DFT results

Compound; Space group; Theory; Remark; Result
CdSiAsP; No. 9; r²SCAN; signs depend on the cell's orientation; "d11 -0.9 pC/N; d12 0.1 pC/N; d13 0.7 pC/N; d15 -3.1 pC/N; d24 3.2 pC/N; d26 0.4 pC/N"
HfV3O9; Cc; r2SCAN+U and HSE06; signs depend on the cell's orientation; "d31 -1.8 pC/N; d32 -2.3 pC/N; d33 1.6 pC/N; d35 0.0 pC/N"
Mg7Al22O40; No. 8; r²SCAN; signs depend on the cell's orientation; "d31 0.0 pC/N; d32 -0.2 pC/N; d33 0.2 pC/N; d35 -0.4 pC/N"
GeO2N; No. 6; r2SCAN+rVV10 and r2SCAN; signs depend on the cell's orientation; "d11 -14.0 pC/N; d12 0.2 pC/N; d13 11.5 pC/N; d15 6.2 pC/N; d24 -1.2 pC/N; d26 5.5 pC/N"